Simulation summary

* monoclinic ZrO2 (P21/c), F on O's site next to interstitial H, charge +1, spin 1/2, on the O site with 3 Zr at a mean 2.09 Å, about C1 symmetry, nucleus: Zr with 7 O at 2.05 to 2.25 Å, 3.34 Å from the atom with the most spin: HSE06 (remark: hardly checked against measurements for such a metal; this charge is never the stable one; much of the isotropic part may be the PAW potential's error; the isotropic part is numerically unsure by about 3 MHz; the orbital term is left out, and may be large; the isotropic part lacks core polarization) ⁹¹Zr Fermi contact term A<sub>iso</sub> -8.04 MHz